Simulation summary

Crystal, Case, Functional, Remark, Thermodynamic transition level ε(+1/-1) referenced to the valence band maximum of monoclinic HfO2 [eV]
H_i near the m-HfO2(001)/a-SiO2 interface, "d = 1.6 Å from interface 1 into a-SiO2, bonding: 1 O (q = +1), 1 Si (q = -1)", TASK, one site in one model; includes a wider rearrangement of the stack; the same calculation in HSE06 missed its lab check, 4.00